- NiPtS2 (nickel platinum sulfide) (space group I4_122, #98): DFT-LDA (remark: doubtful: it includes the strain energy of another functional's geometry) ΔH_mix relative to PtS (P42/mmc) and NiS (P42/mmc) 16.36 meV atom⁻¹